DFT results

Calculations on Mg2 O7 Ta2 (C2/m, monoclinic) (uniaxially strained by -1.5% along [100], zero transverse strain) with HSE06 yield a calculated VBM–CBM gap of 5.38 eV.
Calculations on Ge1 Si2 Ta1 W2 (Amm2, orthorhombic) with optB88-vdW yield a calculated VBM–CBM gap of 0.00 eV.
With HSE06, we obtain for Al1 S1 Sb1 Zn1 (R3m, rhombohedral) (in the CdAlSbS lattice) a calculated VBM–CBM gap of 0.57 eV.
When unstrained GaP (zincblende, F-43m) is measured, the band gap is 2.3 eV (300 K). Calculations on gallium monophosphide (R-3m, rhombohedral) (strained +1.5% in shear between [11-20] and [1-100]) with PBEsol yield a calculated VBM–CBM gap of 0.62 eV.
With DD-r2SCANH, we obtain for C8H12O4 (P-1, triclinic) (at p = 4 GPa) a calculated VBM–CBM gap of 6.88 eV.
Calculations on TaPd9Ga2 (P4/mmm) with PBEsol yield a calculated VBM–CBM gap of 0.00 eV.
Calculations on C2 I4 O2 Pt2 (C2/c, monoclinic) with r2SCANh yield a calculated VBM–CBM gap of 2.44 eV.
With HSE06+D3(BJ), we obtain for Hf3 Se5 Te3 Ti1 (P3m1, trigonal) a calculated VBM–CBM gap of 0.00 eV.